DFT (r2SCAN) predicts that a tungsten-for-titanium substitution (site 2 of 2) in Ta₅Ti₃C₈ (C222) (1-in-6 replacement) has a substitution energy of 2.59 eV. OFR2 predicts that BeZn₃Se₃S (R3m) has an average volume per atom of 20.2 Å^3/atom. vdW-DF2 predicts that BaCaMgAu₂ (I4̄m2) has a DOS near E_F (about ±0.4 eV) of 0.616 states/eV per atom. DFT (r2SCAN) gives a Ba₂AuSe(001) slab (Pmmn) (9.4 Å thick film) a DOS near E_F (about ±0.2 eV) of 1.135 states/eV per atom.